Computed values

formula & symmetry & system & experiment & functional & remark & conduction band minimum below the vacuum level [eV] \\
\hline
WCoSr$_{2}$O$_{6}$ & P2$_{1}$/c & (010) face, outermost layer O, subsurface O, from the bulk band edges & - & HSE06 & - & 3.12 \\
Cu$_{2}$SrS$_{2}$ & Pnma & (210) face, outermost layer S, subsurface S and Sr, from the bulk band edges & - & r2SCAN & - & 3.33 \\
anti-Ruddlesden-Popper Sr$_{4}$P$_{2}$O & I4/mmm & (101) face, outermost layer Sr, subsurface P, from the bulk band edges & - & r²SCAN+rVV10 & - & 1.13 \\
V$_{4}$NiS$_{8}$ & C2/m & (31$\bar{2}$) face, outermost layer half a plane of S, subsurface S and V, from the bulk band edges & - & r2SCAN & - & 5.33 \\
SrFe$_{3}$P$_{4}$O$_{14}$ & P2$_{1}$/c & (100) face, outermost layer O (out of PO), subsurface half a plane of Sr, P (out of PO) and O, from the bulk band edges & - & r²SCAN+U & - & 2.30 \\
K$_{2}$NaN$_{3}$H$_{6}$ & P4$_{2}$/m & (100) face, outermost layer half a plane of K, subsurface Na, from the bulk band edges & - & r2SCAN & - & 0.65 \\
C$_{18}$H$_{10}$Cl$_{8}$CuF$_{4}$N$_{2}$S$_{2}$ & P$\bar{1}$ & (001) face, outermost layer Cl (out of CCl), subsurface H, H (out of CH), CuC (out of CuC$_{2}$), C (out of CH), N and C, from the bulk band edges & - & HSE06 & - & 3.91 \\
CaScS2F & P4/nmm & (001) surface, ending in S over Sc, from the bulk band edges & - & HSE06 & - & 4.76 \\
BiHfSbO6 & P-31c & (10-10) surface, ending in half a plane of Bi2O4 over HfSb, from the bulk band edges & - & r2SCAN & - & 3.34 \\
T′-phase neodymium cuprate(0 0 1) surface & - & a half-occupied layer of CuO2 termination above Nd, from the bulk band edges & - & HSE06 & 4f levels left out & 4.59 \\
ZnNbO3F & C2/m & (100) facet, outermost layer O, subsurface Zn, from the bulk band edges & - & r2SCAN & - & 3.28 \\
Gd3ScO6 & R-3 & (11-20) surface, ending in half a plane of Gd over O, from the bulk band edges & - & HSE06 & - & -1.62 \\
ordered CuGa$_{0.5}$Al$_{0.5}$Se$_{2}$ & I$\bar{4}$ & (110) face, outermost layer CuAlSe$_{2}$, subsurface CuGaSe$_{2}$, from the bulk band edges & - & r2SCAN & - & 4.25 \\
LiLa4NiO8 & Cmmm & (110) surface, ending in half a plane of Li over La, from the bulk band edges & - & r²SCAN+U & - & 1.63 \\
LaAu3F12 & R-3c & (10-14) surface, ending in F (out of AuF2) over F, AuF (out of AuF2) and F, from the bulk band edges & - & r2SCAN & - & 5.74 \\
half-Heusler SnPdHf & - & (111) face, outermost layer Hf, subsurface Pd, from the bulk band edges & - & HSE06 & - & 3.24 \\
CdZnS2 & I-42d & (110) surface, ending in S over CdZn, from the bulk band edges & - & HSE06 & - & 4.10 \\
ordered Ba$_{0.75}$Sr$_{0.25}$S & P4/mmm & (001) face, outermost layer BaS, subsurface SrS, from the bulk band edges & - & r²SCAN+rVV10 & - & 1.88 \\
pyroxmangite (MnSiO$_{3}$) & P$\bar{1}$ & (100) face, outermost layer O (out of MnO$_{3}$), subsurface Mn (out of MnO), O (out of MnO), MnO$_{2}$ (out of MnO$_{3}$) and Si, from the bulk band edges & - & r²SCAN+U & - & 2.92 \\
Zn3P2S8 & P-4n2 & (111) surface, ending in 4 S over 3 Zn, from the bulk band edges & - & r2SCAN & - & 3.56 \\
8H-ZnS & - & (10$\bar{1}$0) face, outermost layer half a plane of Zn$_{2}$S$_{2}$, subsurface Zn$_{3}$S$_{3}$, from the bulk band edges & ZnS (cubic, F-43m): electron affinity = 3.9 eV (298 K) & r2SCAN & - & 3.85 \\
pseudowollastonite (CaSiO$_{3}$) & C2/c & (010) face, outermost layer Ca$_{4}$Si$_{2}$O$_{10}$, subsurface 2 Si, from the bulk band edges & - & r2SCAN & - & 1.34 \\
Ta$_{2}$Mg$_{2}$O$_{7}$ & P$\bar{1}$ & (100) face, outermost layer Mg, subsurface O, from the bulk band edges & - & r2SCAN & - & 2.59 \\
Ga$_{7}$Te$_{10}$ & R32 & (01$\bar{1}$2) face, outermost layer 2 Ga, subsurface Te, from the bulk band edges & - & r²SCAN+rVV10 & - & 3.72 \\
BeZnSi2As4 & I-4 & (001) surface, ending in half a plane of As over ZnSi, from the bulk band edges & - & HSE06 & - & 3.91 \\
farringtonite Mg3(PO4)2 & P21/c & (001) surface, ending in half a plane of Mg over O, from the bulk band edges & - & HSE06 & - & 0.66 \\
orthorhombic BaSiO$_{3}$ & - & (100) face, outermost layer SiO, subsurface Ba$_{2}$O$_{4}$, from the bulk band edges & - & HSE06 & - & 0.61 \\
InCuSeS & Cc & (11$\bar{1}$) face, outermost layer Se, subsurface In, from the bulk band edges & - & HSE06 & - & 4.67 \\
CaGaO(BO3) & Ccc2 & (010) surface, ending in O over Ca, from the bulk band edges & - & HSE06 & - & 1.44 \\
BaMoO$_{6}$Se & P2$_{1}$/c & (010) face, outermost layer half a plane of O, subsurface O, Mo, half a plane of O and Se, from the bulk band edges & - & HSE06 & - & 4.51 \\
PdAg$_{2}$F$_{4}$ & I4/mmm & (213) face, outermost layer F (out of AgF$_{2}$), subsurface AgF (out of AgF$_{2}$) and Pd, from the bulk band edges & - & HSE06 & - & 4.35 \\
BiLa$_{3}$Se$_{6}$ & Cmc2$_{1}$ & (110) face, outermost layer Se, subsurface La, from the bulk band edges & - & r²SCAN+rVV10 & - & 3.76 \\